Computed values

compound	system	functional	remark	result
the aqueous reaction H2O2 + Ge(OH)(GeH3)2(SiH3) → H2O + Ge(OH)(GeH3)2(OSiH3)	undissociated molecules at 1 mol/L in pure water, no explicit solvent	r2SCAN-D4/SMD//B3LYP-D4	checked against only a few measurements	Gibbs free energy change for the reaction at 25 °C -434.5 kJ mol⁻¹
transformation of HF plus GeH(OH)2(SiH3) into H2 plus GeF(OH)2(SiH3) under aqueous conditions	1 M undissociated species in pure water, implicit solvent only	DLPNO-CCSD(T)/CBS//B3LYP-D4 plus ωB97M-V/SMD solvation	checked against only a few measurements; the continuum hydrates HF too weakly	Gibbs free energy change for the reaction at 25 °C -50.6 kJ mol⁻¹
the aqueous reaction CH3C(O)OOH + GeHF2(GeH3) → CH3COOH + GeF2(OH)(GeH3)	undissociated molecules at 1 mol/L in pure water, no explicit solvent	LC-ωPBE-D3(BJ)/SMD//B3LYP-D4	checked against only a few measurements	Gibbs free energy change for the reaction at 25 °C -390.3 kJ mol⁻¹
aqueous-phase reaction of H3PO4 with Si(OH)2(CH2Cl)(OSiH3) to form Si(OH)2(CH2Cl)(OP(O)(OH)2) and SiH3(OH)	1 M undissociated species in pure water, implicit solvent only	ωB97M-V/C-PCM//B3LYP-D4	checked against only a few measurements	Gibbs free energy change for the reaction at 25 °C 10.1 kJ mol⁻¹
transformation of SiF2(NHSiH3)2 plus H2O into SiH3(NH2) plus SiF2(OH)(NHSiH3) under aqueous conditions	1 M undissociated species in pure water, implicit solvent only	r2SCAN-D4/SMD//B3LYP-D4	checked against only a few measurements	Gibbs free energy change for the reaction at 25 °C -36.4 kJ mol⁻¹
the aqueous reaction HCl + Ti(OH)3(OSi(OH)3) → Si(OH)4 + TiCl(OH)3	undissociated molecules at 1 mol/L in pure water, no explicit solvent	LC-ωPBE-D3(BJ)/SMD//B3LYP-D4	checked against only a few measurements	Gibbs free energy change for the reaction at 25 °C -28.0 kJ mol⁻¹
aqueous-phase reaction of In(OH)2(OIn(OH)2(H2O))(H2O) with HF to give InF(OH)2(H2O) and In(OH)3(H2O)	1 M undissociated species in pure water, implicit solvent only	PBE0-D3(BJ)/SMD//B3LYP-D4	checked against only a few measurements; the continuum hydrates HF too weakly	Gibbs free energy change for the reaction at 25 °C -5.7 kJ mol⁻¹
aqueous exchange reaction with reactants H3PO4 + Zr(OH)3(OZr(OH)3) and products Zr(OH)3(OP(O)(OH)2) + Zr(OH)4	1 M undissociated species in pure water, implicit solvent only	DLPNO-CCSD(T)/CBS//B3LYP-D4 plus ωB97M-V/SMD solvation	checked against only a few measurements	Gibbs free energy change for the reaction at 25 °C -13.1 kJ mol⁻¹
transformation of SiF2(NH2)(NHSiH3) plus H2O into SiH3(NH2) plus SiF2(OH)(NH2) under aqueous conditions	1 M undissociated species in pure water, implicit solvent only	ωB97M-V/C-PCM//B3LYP-D4	checked against only a few measurements	Gibbs free energy change for the reaction at 25 °C -37.2 kJ mol⁻¹
transformation of HOCl plus SiH(SiH3)3 into HCl plus SiH(SiH3)2(OSiH3) under aqueous conditions	1 M undissociated species in pure water, implicit solvent only	ωB97M-V/SMD//B3LYP-D4	checked against only a few measurements	Gibbs free energy change for the reaction at 25 °C -393.1 kJ mol⁻¹; electronic energy change of the reaction -397.0 kJ mol⁻¹
transformation of H2O plus Si(OH)(PH2)(SiH3)2 into Si(OH)2(PH2)(SiH3) plus SiH4 under aqueous conditions	1 M undissociated species in pure water, implicit solvent only	r2SCAN-D4/SMD//B3LYP-D4	checked against only a few measurements	Gibbs free energy change for the reaction at 25 °C -99.3 kJ mol⁻¹
the aqueous reaction HF + Y(OH)2(OHf(OH)3)(H2O) → HfF(OH)3 + Y(OH)3(H2O)	undissociated molecules at 1 mol/L in pure water, no explicit solvent	ωB97M-V/C-PCM//B3LYP-D4	checked against only a few measurements	Gibbs free energy change for the reaction at 25 °C -32.1 kJ mol⁻¹
aqueous reaction that forms 2 mol of W(O)2(OH)2 from 1 mol each of H2O and W(O)2(OH)(OW(O)2(OH))	1 M undissociated species in pure water, implicit solvent only	DLPNO-CCSD(T)/CBS//B3LYP-D4 plus ωB97M-V/SMD solvation	checked against only a few measurements	Gibbs free energy change for the reaction at 25 °C 12.2 kJ mol⁻¹
aqueous reaction HF + H14Si9 (SMILES [SiH2]1[SiH]2[SiH2][SiH]3[SiH2][SiH]1[SiH2][SiH]3[SiH2]2) → H13FSi9 (SMILES F[Si]12[SiH2][SiH]3[SiH2][SiH]([SiH2][SiH]1[SiH2]3)[SiH2]2) + H2	1 M undissociated species in pure water, implicit solvent only	LC-ωPBE-D3(BJ)/SMD//B3LYP-D4	checked against only a few measurements; the continuum hydrates HF too weakly	Gibbs free energy change for the reaction at 25 °C -62.0 kJ mol⁻¹
transformation of H2O2 plus GeH2(OH)(SiH3) into H2O plus GeH2(OH)(OSiH3) under aqueous conditions	1 M undissociated species in pure water, implicit solvent only	ωB97M-V/SMD//B3LYP-D4	checked against only a few measurements	Gibbs free energy change for the reaction at 25 °C -450.9 kJ mol⁻¹; electronic energy change of the reaction -467.2 kJ mol⁻¹
the aqueous reaction Si(OCH3)3(CH2CH2CH3) + H2O → Si(OH)(OCH3)2(CH2CH2CH3) + CH3OH	undissociated molecules at 1 mol/L in pure water, no explicit solvent	ωB97M-V/C-PCM//B3LYP-D4	checked against only a few measurements	Gibbs free energy change for the reaction at 25 °C -9.6 kJ mol⁻¹